DFT results

According to r2SCAN on r2SCAN+rVV10 geometries, a surface Ru atom (bonded to H, O and 9 Ru; 1.1 Å below the adsorbate-free surface's top heavy atom; one of 2 alike) beside reacted SiH2(NHtBu)2 (split into C8H20N2Si (on O and Ru) and 2 × H (on Ru)) on Ru(0001)-(2×2) with 0.25 ML of O in hcp sites (coverage 0.57 per nm²) (remark: other products may be lower) has a Bader charge of Ru (ground state) of 0.29 e and a Bader charge of Ru (with the core hole, counting its charge) of -0.03 e.